Computed values

## the reaction 2 Ni(dmap)2(g) + SiH2I2(g) → Ni2Si(s) + 2 Hdmap(g) + 2 CH3N(CH3)CH2C(CH3)O(g) + H2(g) + I2(g), Hdmap: 1-dimethylamino-2-propanol, dmap: 1-dimethylamino-2-propoxide
CCSD(T) with measured sublimation enthalpies and rev-vdW-DF2's formation energy of the solid results
enthalpy change of the reaction at 298 K: 0.95 eV

## Hf0.25Zr0.75O2 + 12.5 at.% Sc (cation basis), orthorhombic Pbca, antipolar, with 3.12% of O sites empty to balance the dopant charge, no applied stress, one SQS realization with cell contents Zr21Hf7Sc4O62
PBEsol results
remark: not checked against measurements
pseudocubic short-axis length: 5.025 Å
intermediate pseudocubic lattice parameter: 5.091 Å
max(a_pc, b_pc, c_pc): 5.200 Å